Ni4MgSb (space group C2/m) | DFT (PBEsol) | computed band gap: 0.00 eV
cubic BeTe (space group F-43m) | SCAN+rVV10 | computed band gap: 2.20 eV; vs measured: band gap 2.8 eV (zinc blende, 300 K, indirect, optical reflection)
rhombohedral ordered In0.75Ga0.25Se (space group R3m), +3% (0001) biaxial strain, out-of-plane dimension fixed | HSE06+D3(BJ) | computed band gap: 0.63 eV
2H-S2Sn (space group P-3m1), P = 4.5 GPa | N12-SX | computed band gap: 2.00 eV; vs measured: S2Sn (P-3m1): band gap 2.1 eV (n-type)
hexagonal AgSiSr (space group P6_3/mmc), fixed SrCuSi cell | HISS | computed band gap: 0.00 eV
monoclinic GeSiTi (space group C2/c) | r²SCAN+SOC | computed band gap: 0.00 eV
SiO2 (space group C2) | DFT-LDA | computed band gap: 5.94 eV; vs measured: SiO2 (amorphous, fused silica): band gap 9.0 eV (298 K)
Ca2SnO4 (space group Pbam), +3% biaxial strain in the (001) plane | HSE06 hybrid DFT | computed band gap: 4.42 eV; vs measured: unstrained Ca2SnO4 (Pbam): band gap 5.05 eV
tetragonal O2TeY2 (space group I4/mmm), P = 5 GPa | WC | computed band gap: 1.09 eV
CdZn3W4O16 (space group P2) | HISS | computed band gap: 5.14 eV
trigonal As2Ca2Sr (space group P-3m1), fixed SrCa2P2 cell | DD-RSH-CAM | computed band gap: 2.37 eV
tetragonal Ru5Si4Ta (space group P4/mmm), +0.75% isotropic strain within the (110) plane | PBEsol+DMFT | computed band gap: 0.00 eV